{"compound": "aqueous [IrCl4(H2O)2]", "system": "octahedral, doublet", "method": "B3LYP-D4/C-PCM with 12 explicit outer waters", "mean bond length from Ir to Cl [Å]": 2.340, "mean bond length from Ir to water [Å]": 2.058, "number of hydrogen bonds donated to the outer waters": 4, "number of hydrogen bonds accepted from the outer waters": 3}
{"compound": "aqueous [IrCl(H2O)5]²⁺ ion", "system": "singlet with an octahedral ligand arrangement", "method": "B3LYP-D4/C-PCM with 12 explicit outer waters", "mean bond length from Ir to Cl [Å]": 2.360, "mean bond length from Ir to water [Å]": 2.075, "number of hydrogen bonds donated to the outer waters": 10, "number of hydrogen bonds accepted from the outer waters": 4}